Calculated properties

formula; symmetry; system; functional; result
stannite Cu2HgSnSe4; I-42m, #121; +3% [001]/[110] shear strain; LDA; "total energy per atom referenced to zero strain 2.141 meV per atom; τ_shear 0.970 GPa"
ZrNbSe4; I-4m2, #119; -1% uniaxial strain parallel to [001]; PBEsol; "total energy per atom referenced to zero strain 0.485 meV per atom; stress along the uniaxial loading direction (positive for tension) -0.740 GPa"